DFT results

| Crystal | Symmetry | System | Theory | Result |
|---|---|---|---|---|
| Pd$_{7}$Fe$_{5}$ | P4/mmm, #123 | - | r2SCAN meta-GGA | density 10.17 g/cm³; energy above competing phases 10 meV/atom; cohesive energy 4.47 eV/atom; states at Fermi level 0.62 per eV per atom |
| NaPb3Te4 | Cmmm | (201) surface | r²SCAN+rVV10 | work function 5.11 eV |